Relaxed structures from a DFT study of Tl on Si's site at the Frank partial of interstitial type in Si (Fd-3m)

They can include metastable forms and reference structures, such as a clean host or a free molecule. Learned potentials proposed many of the starting structures, and made any amorphous part.

The defect in the dipole's cell (Si623Tl, charge -1), relaxed in r2SCAN:
624
Lattice="20.0514 -20.3168 -0.0005 20.2121 20.3168 -0.0013 0 0 15.3992" pbc="T T T"
Si 25.353 -12.394 0.019
Si 18.644 -9.758 0.018
Si 14.112 -9.157 0.004
Si 20.892 -9.011 0.038
Si 14.133 -6.766 0.042
Si 25.565 6.782 0.035
Si 18.8 9.02 0.036
Si 25.584 9.175 -0.001
Si 21.049 9.769 0.015
Si 14.337 12.397 0.019
Si 25.369 -10.051 0.055
Si 27.653 -9.523 0.099
Si 27.649 -7.142 0.111
Si 20.919 -6.659 0.076
Si 29.911 -6.55 0.118
Si 23.198 -5.972 0.095
Si 16.367 -5.895 0.066
Si 23.246 -3.596 0.133
Si 16.382 -3.515 0.116
Si 11.8 -2.809 0.119
Si 18.66 -2.737 0.124
Si 21.037 2.748 0.121
Si 27.909 2.813 0.104
Si 23.315 3.527 0.108
Si 16.451 3.604 0.136
Si 23.331 5.908 0.061
Si 16.496 5.98 0.096
Si 9.775 6.563 0.129
Si 18.775 6.669 0.075
Si 12.04 7.145 0.116
Si 12.037 9.527 0.098
Si 14.323 10.055 0.056
Si 29.939 -4.149 0.156
Si 25.534 -2.887 0.151
Si 18.711 -0.365 0.187
Si 20.986 0.375 0.183
Si 14.165 2.896 0.165
Si 9.756 4.166 0.175
Si 25.526 -0.464 0.26
Si 14.174 0.475 0.278
Si 11.915 -0.293 0.424
Si 27.799 0.291 0.377
Si 8.303 -1.338 1.475
Si 6.015 -1.136 1.6
Si 31.472 1.464 1.631
Si 33.778 -1.12 1.71
Si 5.954 1.125 1.658
Si 33.727 1.147 1.659
Si 3.844 1.955 1.742
Si 37.802 1.979 1.735
Si 22.089 18.349 1.735
Si 19.74 -19.146 1.753
Si 17.553 -15.994 1.84
Si 6.389 -4.768 1.84
Si 8.507 -3.634 1.84
Si 35.88 -1.945 1.777
Si 22.132 16.007 1.836
Si 19.941 19.158 1.756
Si 24.115 -16.062 1.871
Si 19.749 -15.204 1.857
Si 26.44 -13.252 1.943
Si 13.085 -13.18 1.872
Si 19.749 -12.872 1.899
Si 15.266 -12.216 1.892
Si 21.984 -12.144 1.92
Si 15.272 -9.862 1.927
Si 10.806 -9.572 1.891
Si 17.5 -9.012 1.947
Si 10.857 -7.194 1.887
Si 33.342 -4.766 1.917
Si 35.631 -4.245 1.875
Si 31.201 3.734 1.873
Si 6.359 4.74 1.898
Si 33.321 4.819 1.855
Si 28.84 7.209 1.879
Si 22.198 9.029 1.943
Si 28.887 9.587 1.886
Si 24.427 9.885 1.921
Si 17.706 12.154 1.918
Si 24.435 12.243 1.885
Si 19.941 12.883 1.896
Si 26.618 13.223 1.865
Si 19.938 15.215 1.854
Si 28.738 -10.441 2.027
Si 22.008 -9.809 1.96
Si 24.283 -9.181 1.982
Si 30.999 -7.489 2.029
Si 24.308 -6.817 2.016
Si 17.517 -6.652 1.987
Si 26.588 -6.197 2.038
Si 12.976 -6.027 1.97
Si 19.779 -5.88 2.004
Si 12.968 -3.592 2.034
Si 19.813 -3.517 2.044
Si 15.227 -2.734 2.048
Si 24.472 2.745 2.037
Si 19.884 3.528 2.042
Si 26.733 3.599 2.016
Si 19.917 5.892 2.002
Si 26.722 6.038 1.961
Si 13.107 6.21 2.044
Si 22.18 6.667 1.982
Si 15.388 6.826 2.018
Si 8.692 7.497 2.039
Si 15.411 9.189 1.983
Si 17.686 9.819 1.958
Si 10.952 10.448 2.025
Si 13.258 13.235 1.957
Si 26.631 -3.788 2.069
Si 28.91 -3.14 2.12
Si 22.1 -2.789 2.06
Si 22.123 -0.413 2.117
Si 17.57 0.423 2.119
Si 17.595 2.799 2.063
Si 10.791 3.158 2.135
Si 13.069 3.802 2.08
Si 15.304 -0.339 2.174
Si 24.388 0.35 2.157
Si 28.835 -0.702 2.405
Si 10.877 0.721 2.424
Si 8.828 -0.067 3.336
Si 30.873 0.088 3.375
Si 5.037 -1.926 3.547
Si 32.547 -1.581 3.61
Si 7.153 1.596 3.578
Si 34.699 1.941 3.59
Si 20.756 -18.343 3.684
Si 2.882 -1.159 3.651
Si 36.877 -1.142 3.693
Si 2.842 1.154 3.666
Si 36.845 1.171 3.675
Si 18.954 18.351 3.699
Si 20.827 -16 3.778
Si 23.044 -15.263 3.798
Si 16.468 -15.223 3.776
Si 16.428 -12.901 3.813
Si 23.076 -12.949 3.841
Si 18.641 -12.096 3.829
Si 11.95 -10.225 3.821
Si 9.709 -6.539 3.802
Si 5.185 -4.215 3.756
Si 9.73 -4.15 3.788
Si 32.254 -3.871 3.821
Si 7.443 3.882 3.82
Si 29.953 4.201 3.804
Si 34.516 4.233 3.767
Si 29.975 6.581 3.812
Si 32.117 7.73 3.801
Si 25.584 9.176 3.849
Si 27.743 10.248 3.813
Si 21.053 12.111 3.825
Si 27.788 12.613 3.794
Si 23.267 12.918 3.806
Si 16.619 12.956 3.843
Si 23.229 15.24 3.766
Si 16.648 15.27 3.801
Si 18.866 16.009 3.779
Si 25.355 -12.391 3.869
Si 25.372 -10.048 3.905
Si 18.646 -9.755 3.869
Si 27.656 -9.517 3.947
Si 14.112 -9.159 3.855
Si 20.895 -9.008 3.888
Si 14.131 -6.767 3.893
Si 20.921 -6.657 3.926
Si 23.2 -5.969 3.944
Si 16.366 -5.896 3.916
Si 23.33 5.908 3.909
Si 16.495 5.98 3.946
Si 18.774 6.669 3.924
Si 25.566 6.782 3.883
Si 18.8 9.02 3.886
Si 12.037 9.527 3.947
Si 21.049 9.77 3.864
Si 14.325 10.046 3.911
Si 14.342 12.385 3.879
Si 27.655 -7.134 3.96
Si 29.919 -6.553 3.971
Si 29.94 -4.156 4.011
Si 23.245 -3.593 3.981
Si 16.381 -3.516 3.966
Si 25.531 -2.883 4.002
Si 11.799 -2.81 3.969
Si 18.659 -2.737 3.973
Si 18.707 -0.365 4.036
Si 20.981 0.376 4.032
Si 21.036 2.748 3.971
Si 27.895 2.83 3.958
Si 14.164 2.896 4.014
Si 23.315 3.528 3.956
Si 16.45 3.604 3.985
Si 9.756 4.165 4.025
Si 9.775 6.562 3.979
Si 12.039 7.145 3.965
Si 25.519 -0.46 4.109
Si 14.173 0.475 4.126
Si 27.781 0.308 4.249
Si 11.913 -0.293 4.273
Si 8.303 -1.338 5.324
Si 31.396 1.354 5.34
Si 6.016 -1.136 5.45
Si 33.743 -1.111 5.541
Si 5.952 1.126 5.508
Si 33.685 1.152 5.475
Si 19.765 -19.147 5.617
Si 35.852 -1.944 5.605
Si 3.842 1.955 5.593
Si 37.836 1.984 5.607
Si 22.101 18.347 5.593
Si 19.958 19.158 5.618
Si 24.116 -16.061 5.72
Si 17.563 -15.991 5.696
Si 19.756 -15.201 5.71
Si 13.075 -13.204 5.721
Si 15.258 -12.228 5.741
Si 10.805 -9.568 5.745
Si 10.856 -7.191 5.739
Si 6.389 -4.767 5.689
Si 33.333 -4.731 5.749
Si 35.629 -4.245 5.722
Si 8.507 -3.633 5.69
Si 31.185 3.654 5.691
Si 6.36 4.74 5.748
Si 33.305 4.785 5.696
Si 28.829 7.228 5.744
Si 28.882 9.601 5.745
Si 24.435 12.244 5.734
Si 19.944 12.881 5.749
Si 26.617 13.224 5.713
Si 19.941 15.212 5.708
Si 22.136 16.005 5.688
Si 26.44 -13.251 5.793
Si 19.753 -12.869 5.75
Si 21.987 -12.143 5.77
Si 15.268 -9.87 5.777
Si 22.009 -9.807 5.81
Si 24.284 -9.181 5.832
Si 17.497 -9.017 5.797
Si 17.516 -6.655 5.837
Si 12.976 -6.027 5.821
Si 26.716 6.046 5.816
Si 22.179 6.667 5.83
Si 22.197 9.03 5.792
Si 15.412 9.185 5.837
Si 17.687 9.817 5.81
Si 24.426 9.886 5.77
Si 17.709 12.152 5.771
Si 13.254 13.259 5.795
Si 28.739 -10.438 5.876
Si 31.001 -7.49 5.882
Si 24.307 -6.817 5.865
Si 26.587 -6.199 5.888
Si 19.778 -5.882 5.854
Si 26.624 -3.79 5.919
Si 12.967 -3.591 5.884
Si 19.811 -3.518 5.894
Si 22.098 -2.788 5.908
Si 15.225 -2.734 5.898
Si 24.466 2.747 5.889
Si 17.594 2.798 5.912
Si 19.881 3.529 5.891
Si 26.726 3.608 5.875
Si 13.069 3.801 5.93
Si 19.916 5.893 5.851
Si 13.107 6.208 5.893
Si 15.389 6.823 5.87
Si 8.693 7.499 5.888
Si 10.955 10.447 5.875
Si 28.903 -3.146 5.969
Si 22.121 -0.411 5.963
Si 15.3 -0.339 6.024
Si 17.564 0.422 5.966
Si 24.387 0.35 6.006
Si 10.791 3.157 5.984
Si 28.814 -0.706 6.252
Si 10.877 0.72 6.274
Si 8.828 -0.067 7.186
Si 30.862 0.077 7.182
Si 5.046 -1.928 7.4
Si 7.154 1.596 7.427
Si 34.657 1.941 7.424
Si 20.768 -18.342 7.546
Si 32.538 -1.583 7.457
Si 2.894 -1.159 7.506
Si 36.845 -1.143 7.531
Si 2.852 1.154 7.523
Si 36.812 1.171 7.51
Si 18.932 18.354 7.541
Si 20.832 -16 7.63
Si 23.048 -15.262 7.649
Si 16.461 -15.226 7.624
Si 5.188 -4.218 7.607
Si 9.729 -4.148 7.639
Si 29.96 4.173 7.636
Si 34.504 4.232 7.615
Si 32.115 7.723 7.649
Si 27.785 12.621 7.645
Si 23.232 15.239 7.618
Si 18.863 16.011 7.628
Si 16.424 -12.904 7.663
Si 23.077 -12.948 7.692
Si 25.356 -12.391 7.719
Si 18.638 -12.099 7.678
Si 11.951 -10.23 7.67
Si 18.644 -9.758 7.718
Si 14.11 -9.161 7.705
Si 20.893 -9.01 7.737
Si 14.131 -6.769 7.743
Si 9.708 -6.536 7.654
Si 32.25 -3.873 7.67
Si 7.443 3.882 7.669
Si 29.982 6.563 7.652
Si 25.56 6.786 7.737
Si 18.801 9.019 7.737
Si 25.581 9.18 7.7
Si 21.05 9.768 7.715
Si 27.736 10.26 7.667
Si 21.056 12.109 7.676
Si 14.337 12.4 7.721
Si 23.269 12.917 7.658
Si 16.617 12.958 7.692
Si 16.646 15.273 7.651
Si 25.371 -10.048 7.755
Si 27.656 -9.519 7.797
Si 27.653 -7.137 7.81
Si 20.919 -6.659 7.775
Si 29.917 -6.554 7.821
Si 23.198 -5.972 7.793
Si 16.365 -5.897 7.765
Si 23.24 -3.596 7.83
Si 16.379 -3.517 7.815
Si 11.8 -2.808 7.82
Si 18.656 -2.739 7.822
Si 21.032 2.749 7.819
Si 27.891 2.826 7.81
Si 23.309 3.53 7.806
Si 16.451 3.602 7.835
Si 23.326 5.911 7.76
Si 16.496 5.976 7.796
Si 9.776 6.562 7.828
Si 18.775 6.667 7.775
Si 12.04 7.143 7.815
Si 12.038 9.525 7.796
Si 14.323 10.056 7.756
Si 29.935 -4.157 7.861
Si 25.525 -2.886 7.852
Si 18.701 -0.367 7.882
Si 20.972 0.376 7.875
Si 14.164 2.896 7.864
Si 9.756 4.166 7.875
Si 25.51 -0.464 7.958
Si 14.173 0.475 7.978
Si 11.914 -0.292 8.124
Si 27.77 0.306 8.097
Si 31.386 1.363 9.139
Si 8.307 -1.337 9.177
Si 6.02 -1.136 9.303
Si 33.674 1.151 9.327
Si 33.726 -1.111 9.397
Si 5.958 1.125 9.36
Si 3.849 1.956 9.447
Si 37.805 1.98 9.449
Si 22.095 18.348 9.436
Si 19.742 -19.147 9.461
Si 17.557 -15.994 9.542
Si 6.39 -4.767 9.543
Si 8.508 -3.633 9.542
Si 35.838 -1.943 9.454
Si 31.176 3.655 9.541
Si 33.298 4.783 9.549
Si 22.135 16.006 9.536
Si 19.949 19.157 9.457
Si 24.117 -16.061 9.572
Si 19.752 -15.204 9.558
Si 26.441 -13.251 9.643
Si 13.072 -13.206 9.573
Si 19.749 -12.872 9.599
Si 15.255 -12.229 9.591
Si 21.984 -12.145 9.619
Si 15.266 -9.871 9.627
Si 10.806 -9.565 9.592
Si 17.494 -9.018 9.646
Si 10.86 -7.189 9.587
Si 33.33 -4.731 9.6
Si 35.626 -4.245 9.572
Si 6.361 4.74 9.598
Si 28.828 7.226 9.579
Si 22.198 9.029 9.644
Si 28.887 9.6 9.585
Si 24.427 9.886 9.624
Si 17.708 12.154 9.619
Si 24.436 12.243 9.587
Si 19.943 12.882 9.597
Si 26.618 13.224 9.569
Si 13.251 13.259 9.644
Si 19.94 15.213 9.556
Si 28.739 -10.441 9.725
Si 22.006 -9.81 9.659
Si 24.282 -9.184 9.681
Si 30.999 -7.495 9.73
Si 24.303 -6.821 9.715
Si 17.513 -6.657 9.686
Si 26.584 -6.204 9.738
Si 12.977 -6.024 9.671
Si 19.775 -5.885 9.703
Si 12.969 -3.59 9.734
Si 19.807 -3.521 9.743
Si 15.228 -2.732 9.748
Si 24.46 2.745 9.736
Si 19.883 3.528 9.743
Si 26.717 3.608 9.722
Si 19.917 5.892 9.703
Si 26.715 6.042 9.663
Si 13.107 6.209 9.743
Si 22.179 6.667 9.684
Si 15.389 6.824 9.717
Si 8.693 7.497 9.738
Si 15.412 9.186 9.681
Si 17.687 9.818 9.659
Si 10.954 10.443 9.724
Si 26.617 -3.797 9.768
Si 28.896 -3.15 9.815
Si 22.092 -2.793 9.757
Si 22.102 -0.417 9.804
Si 24.357 0.348 9.843
Si 17.569 0.422 9.819
Si 17.595 2.798 9.763
Si 10.791 3.158 9.835
Si 13.07 3.802 9.78
Si 15.304 -0.338 9.874
Si 28.797 -0.708 10.088
Si 10.879 0.721 10.125
Si 8.831 -0.067 11.039
Si 30.85 0.09 10.98
Si 5.039 -1.927 11.249
Si 32.514 -1.58 11.313
Si 7.158 1.597 11.279
Si 34.626 1.921 11.298
Si 20.757 -18.344 11.388
Si 2.884 -1.159 11.352
Si 36.852 -1.144 11.371
Si 2.844 1.154 11.368
Si 36.794 1.169 11.361
Si 18.936 18.353 11.384
Si 20.827 -16.002 11.479
Si 23.044 -15.264 11.499
Si 16.456 -15.233 11.471
Si 23.074 -12.951 11.541
Si 16.421 -12.909 11.511
Si 18.635 -12.102 11.527
Si 11.952 -10.225 11.517
Si 9.71 -6.538 11.503
Si 5.185 -4.216 11.458
Si 9.732 -4.15 11.489
Si 32.241 -3.874 11.519
Si 7.444 3.882 11.52
Si 29.929 4.203 11.468
Si 34.501 4.219 11.463
Si 29.971 6.576 11.492
Si 32.109 7.732 11.495
Si 25.586 9.175 11.55
Si 27.744 10.248 11.516
Si 21.054 12.11 11.526
Si 27.791 12.612 11.496
Si 23.267 12.918 11.508
Si 16.616 12.959 11.541
Si 23.23 15.24 11.467
Si 16.644 15.274 11.501
Si 18.862 16.011 11.475
Si 25.354 -12.394 11.568
Si 25.368 -10.052 11.604
Si 18.642 -9.761 11.568
Si 27.653 -9.524 11.646
Si 14.11 -9.156 11.554
Si 20.89 -9.014 11.587
Si 14.133 -6.766 11.592
Si 20.915 -6.663 11.624
Si 23.193 -5.978 11.643
Si 16.366 -5.895 11.615
Si 23.331 5.908 11.611
Si 16.495 5.98 11.646
Si 18.775 6.668 11.625
Si 25.565 6.782 11.587
Si 18.8 9.02 11.587
Si 12.037 9.526 11.647
Si 21.049 9.769 11.566
Si 14.324 10.049 11.602
Si 14.34 12.389 11.563
Si 27.648 -7.144 11.66
Si 29.913 -6.565 11.667
Si 29.929 -4.173 11.701
Si 23.235 -3.603 11.679
Si 16.382 -3.515 11.665
Si 25.518 -2.896 11.7
Si 11.8 -2.808 11.669
Si 18.659 -2.738 11.674
Si 18.709 -0.366 11.737
Si 20.983 0.375 11.732
Si 21.036 2.747 11.671
Si 27.883 2.829 11.654
Si 14.165 2.897 11.714
Si 23.314 3.527 11.659
Si 16.451 3.604 11.686
Si 9.757 4.166 11.725
Si 9.776 6.563 11.679
Si 12.04 7.144 11.665
Si 25.469 -0.473 11.783
Si 14.175 0.476 11.827
Si 27.699 0.306 11.898
Si 11.916 -0.293 11.974
Si 31.332 1.443 12.869
Si 8.303 -1.339 13.025
Si 6.016 -1.136 13.151
Si 5.955 1.126 13.207
Si 33.594 1.129 13.19
Si 19.742 -19.148 13.307
Si 35.838 -1.938 13.288
Si 33.714 -1.134 13.256
Si 3.845 1.955 13.292
Si 37.805 1.977 13.293
Si 31.184 3.698 13.347
Si 22.09 18.348 13.287
Si 19.943 19.157 13.307
Si 24.115 -16.062 13.421
Si 17.552 -15.998 13.392
Si 19.747 -15.207 13.408
Si 13.079 -13.187 13.415
Si 19.746 -12.876 13.449
Si 15.26 -12.219 13.438
Si 10.806 -9.568 13.441
Si 10.86 -7.193 13.437
Si 6.39 -4.769 13.39
Si 33.333 -4.753 13.437
Si 35.623 -4.24 13.419
Si 8.508 -3.635 13.391
Si 6.36 4.74 13.448
Si 33.302 4.809 13.385
Si 28.836 7.212 13.438
Si 28.89 9.589 13.44
Si 24.436 12.243 13.435
Si 19.941 12.884 13.447
Si 26.619 13.222 13.415
Si 19.937 15.215 13.406
Si 22.133 16.006 13.386
Si 26.439 -13.252 13.493
Si 21.98 -12.15 13.469
Si 15.27 -9.864 13.475
Si 22.001 -9.816 13.509
Si 24.275 -9.192 13.532
Si 17.498 -9.014 13.496
Si 17.517 -6.653 13.536
Si 12.976 -6.024 13.52
Si 26.721 6.037 13.514
Si 22.18 6.666 13.532
Si 22.198 9.029 13.493
Si 15.411 9.189 13.532
Si 17.686 9.819 13.508
Si 24.428 9.885 13.471
Si 17.706 12.154 13.468
Si 13.254 13.243 13.483
Si 28.738 -10.44 13.576
Si 30.998 -7.492 13.581
Si 24.293 -6.833 13.565
Si 26.57 -6.222 13.588
Si 19.778 -5.882 13.554
Si 26.606 -3.821 13.615
Si 12.969 -3.59 13.584
Si 19.812 -3.519 13.594
Si 28.875 -3.18 13.647
Si 22.099 -2.792 13.61
Si 15.228 -2.732 13.597
Si 24.47 2.743 13.59
Si 17.596 2.799 13.613
Si 19.884 3.528 13.593
Si 26.728 3.604 13.578
Si 13.07 3.802 13.63
Si 19.917 5.892 13.552
Si 13.107 6.209 13.593
Si 15.388 6.826 13.568
Si 8.692 7.498 13.588
Si 10.953 10.446 13.575
Si 22.124 -0.416 13.664
Si 15.305 -0.338 13.724
Si 24.389 0.348 13.709
Si 17.57 0.423 13.669
Si 10.791 3.158 13.684
Si 28.612 -0.785 13.824
Si 10.878 0.721 13.974
Si 8.828 -0.068 14.886
Tl 30.785 0.07 14.976
Si 5.039 -1.927 15.097
Si 7.155 1.596 15.127
Si 34.618 1.943 15.112
Si 20.758 -18.345 15.235
Si 32.632 -1.715 15.209
Si 2.885 -1.159 15.201
Si 36.833 -1.144 15.222
Si 2.845 1.154 15.216
Si 36.78 1.172 15.199
Si 18.923 18.359 15.234
Si 20.827 -16.002 15.328
Si 23.044 -15.264 15.348
Si 16.451 -15.229 15.32
Si 5.186 -4.217 15.306
Si 9.731 -4.15 15.338
Si 29.984 4.159 15.331
Si 34.489 4.236 15.307
Si 29.997 6.551 15.346
Si 32.119 7.729 15.346
Si 27.789 12.613 15.344
Si 23.229 15.24 15.316
Si 16.643 15.275 15.347
Si 18.859 16.015 15.325
Si 23.074 -12.951 15.391
Si 16.422 -12.904 15.359
Si 18.636 -12.099 15.377
Si 11.954 -10.226 15.366
Si 9.709 -6.539 15.351
Si 32.267 -3.959 15.382
Si 7.443 3.882 15.369
Si 27.742 10.249 15.363
Si 21.054 12.11 15.374
Si 23.267 12.918 15.356
Si 16.615 12.96 15.39
